Calculated properties

orthorhombic CaAg$_{2}$WS$_{4}$ [Imma] / r2SCAN / computed E$_{gap}$ 0.00 eV
Eu3Cu2Se4 [P-3m1] / r2SCAN / computed E$_{gap}$ 0.00 eV